the gas-phase reaction Zn(C2H5)(hfac) → Zn + CH3CH2OC(CF3)CHC(CF3)O, hfac: hexafluoroacetylacetonate
functional: CCSD(T)//PBE0-D3(BJ)
remark: not checked against measurements
ΔH_rxn at 298 K: 205.9 kJ mol⁻¹

gas-phase reaction SbH2(NiPr2) → SbH2(NHiPr) + propene
functional: PBE0-D3(BJ)
remark: not checked against measurements
heat of reaction at 298 K (ΔH, negative if exothermic): 70.4 kJ mol⁻¹
reaction entropy at 298 K and 1 bar: 189 J/(mol K)